First-principles data

formula & space group & method & calculated Eg [eV] \\
\hline
sodium wolframate & C2/c & hybrid DFT (HSE06) & 5.48 \\